Se on S's site in free-standing monolayer GaS; DFT-HSE06 (remark: such sites, shapes and spins missed their lab check); net spin moment (charge -2) 0.0 μB; distance from the Se atom to its nearest neighbour, Ga (charge -2) 2.45 Å; Bader charge of the Se atom (charge -2) -0.78 e
complex of H with a Ge dangling bond (three Ge neighbors) in the vicinity of the Ge(001)/Al2O3 interface, interface 1 (Al2O3 on the upper Ge(001) face), 0.3 Å into the Ge; DFT-HSE06 (remark: one site in one model); net spin moment (charge state 0) 0.00 μB
an O vacancy near the interface of amorphous HfO2 on amorphous In2O3, 1.6 Å into the amorphous In2O3 from interface 2, at a site bonded to 4 In; DFT-HSE06 (remark: one site in one model); net spin moment (charge state 0) 0.00 μB; shortest distance across the vacancy, In-In (charge state 0) 3.14 Å
substitutional Rh on the W site in freestanding 2H-WS2 monolayer; DFT-HSE06 (remark: such sites, shapes and spins missed their lab check); net spin moment (charge +2) 1 μB; distance from the Rh atom to its nearest neighbour, S (charge +2) 2.34 Å; Bader charge of the Rh atom (charge +2) 0.35 e; net spin moment (charge +1) 0.0 μB; distance from the Rh atom to its nearest neighbour, S (charge +1) 2.29 Å; Bader charge of the Rh atom (charge +1) 0.30 e
Ga vacancy near the interface of Al2O3 on GaN(0001), 0.8 Å inside GaN from its Ga-polar (0001) interface with Al2O3 (interface 1), bonded to 3 N and 1 O; DFT-HSE06 (remark: one site in one model; a broken-symmetry spin state); net spin moment (charge state 0) 1 μB; shortest distance across the vacancy, N-N (charge state 0) 3.59 Å; largest Hirshfeld spin of one atom, on N (charge state 0) 0.78 μB
interstitial H near the interface of SiO2 on Si(001) under 1.5% biaxial tension, 8.2 Å into the Si from interface 1, bonded to 2 Si at charge +1, bonded to 1 Si at charge -1; DFT-HSE06 (remark: one site in one model); net spin moment (charge state +1) 0.00 μB; length of the H atom's shortest bond, to Si (charge state +1) 1.597 Å; intrinsic atomic orbital (IAO) charge of the H atom (charge state +1) -0.14 e
O dangling bond with two Hf back bonds close to the interface of amorphous HfO2 on monolayer WS2, 1.2 angstroms inside the HfO2 (amorphous) from interface 1; HSE06+D3(BJ) (remark: one site in one model); net spin moment (charge state +1) 0.00 μB; length of the O atom's shortest bond, to O (charge state +1) 1.464 Å; intrinsic atomic orbital (IAO) charge of the O atom (charge state +1) -0.43 e
oxygen vacancy with 2 incorporated fluorine atoms near the interface of amorphous Al2O3 on amorphous InGaZnO4, 0.6 angstroms inside the Al2O3 (amorphous) from interface 1; DFT-HSE06 (remark: one site in one model); net spin moment (charge state 0) 0.00 μB
vacant O site with 2 additional F near the a-SiO2/a-InGaZnO4 interface (model #2), 1.7 angstroms inside the SiO2 (amorphous) from interface 1; DFT-HSE06 (remark: one site in one model); net spin moment (charge state 0) 0.00 μB
O interstitial near the amorphous HfO2/amorphous InGaZn4O7 interface, 4.3 Å from interface 1 in a-HfO2, coordinated by 2 Hf and 1 O in the +2 charge state and by 3 Hf in the -2 charge state; DFT-HSE06 (remark: one site in one model); net spin moment (charge state +2) 0.00 μB; length of the O atom's shortest bond, to O (charge state +2) 1.432 Å; intrinsic atomic orbital (IAO) charge of the O atom (charge state +2) -0.40 e
Al_In + H near the interface of amorphous Al2O3 on amorphous In3GaZn2O8, 0.1 angstroms inside the Al2O3 (amorphous) from interface 1; DFT-HSE06 (remark: one site in one model); net spin moment (charge state -1) 0.00 μB
In_ad on free-standing ML 2H-MoTe2; DFT-HSE06 (remark: such sites, shapes and spins missed their lab check); net spin moment (charge +1) 0.0 μB; distance from the In atom to its nearest neighbour, Te (charge +1) 3.24 Å; height of the In atom above the sheet's outer atomic plane (charge +1) 2.49 Å; Bader charge of the In atom (charge +1) 0.65 e; net spin moment (charge 0) 1 μB; distance from the In atom to its nearest neighbour, Te (charge 0) 3.16 Å
O vacancy near the amorphous Al2O3/amorphous SiO2 interface, a-Al2O3 side, 5.4 Å from interface 2, site with 2 Al nearest neighbors; DFT-HSE06 (remark: one site in one model); net spin moment (charge state +1) 1 μB; shortest distance across the vacancy, Al-Al (charge state +1) 2.99 Å; largest Hirshfeld spin of one atom, on Al (charge state +1) 0.42 μB
free-standing graphene with a Stone-Wales defect, in a periodic sheet of 72 atoms; r2SCAN+rVV10; net spin moment 0.00 μB; radius of the widest straight channel through the sheet (to the nuclei) 1.50 Å; out-of-plane buckling 1.26 Å; largest displacement of an atom as the defect relaxes 0.67 Å
interstitial-type H defect near the interface of a monoclinic HfO2(001) layer on non-crystalline SiO2, in m-HfO2, 4.7 Å from interface 1, coordinated to 1 O for q = +1 and 3 Hf for q = -1; DFT-HSE06 (remark: one site in one model; the H stays a proton, with its electrons on the stack's own atoms); net spin moment (charge state 0) 1 μB; length of the H atom's shortest bond, to O (charge state 0) 0.965 Å; intrinsic atomic orbital (IAO) charge of the H atom (charge state 0) 0.37 e; largest Hirshfeld spin of one atom, on Hf (charge state 0) 0.32 μB
Mo-site Nb paired with a neighbouring Se vacancy in free-standing ML 2H-MoSe2; DFT-HSE06 (remark: such sites, shapes and spins missed their lab check); net spin moment (charge 0) 1 μB; distance from the Nb atom to its nearest neighbour, Se (charge 0) 2.53 Å; Bader charge of the Nb atom (charge 0) 1.42 e; net spin moment (charge -1) 0.0 μB; distance from the Nb atom to its nearest neighbour, Se (charge -1) 2.54 Å; Bader charge of the Nb atom (charge -1) 1.40 e
an N vacancy near the interface of Si3N4 on the polar faces of Al0.25Ga0.75N, 4.0 Å into the amorphous Si3N4 from interface 2, the N face, (000-1), of Al0.25Ga0.75N against Si3N4, at a site bonded to 3 Si; DFT-HSE06 (remark: one site in one model); net spin moment (charge state +2) 1 μB; shortest distance across the vacancy, Si-Si (charge state +2) 3.03 Å; largest Hirshfeld spin of one atom, on Si (charge state +2) 0.48 μB
Si dangling bond (backed by three O) with added H near the interface of nitrided SiO2 on Si0.75Ge0.25(110) strained to Si, 6.1 angstroms inside the SiO2 (amorphous) from interface 1; DFT-HSE06 (remark: one site in one model); net spin moment (charge state 0) 0.00 μB
an O vacancy with 2 Al in place of Zr and Hf beside it near the interface of orthorhombic Hf0.5Zr0.5O2(100) on amorphous SiO2, 0.7 Å into the orthorhombic Hf0.5Zr0.5O2 from interface 1; DFT-HSE06 (remark: one site in one model); net spin moment (charge state -1) 1 μB; largest Hirshfeld spin of one atom, on Al (charge state -1) 0.41 μB
F on N's site in free-standing monolayer h-BN; DFT-HSE06 (remark: such sites, shapes and spins missed their lab check); net spin moment (charge +2) 0.0 μB; distance from the F atom to its nearest neighbour, B (charge +2) 1.67 Å; Bader charge of the F atom (charge +2) -0.86 e; net spin moment (charge +1) 1 μB; distance from the F atom to its nearest neighbour, B (charge +1) 1.36 Å; Bader charge of the F atom (charge +1) -0.87 e
As dangling bond (backed by one As, one Ga and one In) with added OH near the interface of Al2O3 on As-terminated In0.5Ga0.5As(001), 0.9 Å inside the In0.5Ga0.5As from interface 1, where its top As-terminated (001) surface meets Al2O3; DFT-HSE06 (remark: one site in one model; the passivant doesn't stay bonded at the defect; the defect moves or rebonds away from this site); net spin moment (charge state -2) 0.00 μB
silicon vacancy close to the Si(001)/HfO2 interface, 1.7 Å inside the Si from Si/HfO2 interface 1 (top (001) face of Si), site with 4 bonds to Si; DFT-HSE06 (remark: one site in one model); net spin moment (charge state +1) 1 μB; shortest distance across the vacancy, Si-Si (charge state +1) 2.68 Å; largest Hirshfeld spin of one atom, on Si (charge state +1) 0.52 μB
N vacancy with added S near the Si3N4/Si(001) interface, 0.1 angstroms inside the silicon from interface 1; DFT-HSE06 (remark: one site in one model); net spin moment (charge state -1) 0.00 μB; length of the S atom's shortest bond, to Si (charge state -1) 2.169 Å; intrinsic atomic orbital (IAO) charge of the S atom (charge state -1) -0.39 e
interstitial H near the interface of amorphous Al2O3 on amorphous InGaZn4O7, 2.1 Å into the amorphous InGaZn4O7 from interface 2, bonded to 1 O at charge +1, bonded to 1 O at charge -1; DFT-HSE06 (remark: one site in one model); net spin moment (charge state +1) 0.00 μB; length of the H atom's shortest bond, to O (charge state +1) 0.964 Å; intrinsic atomic orbital (IAO) charge of the H atom (charge state +1) 0.35 e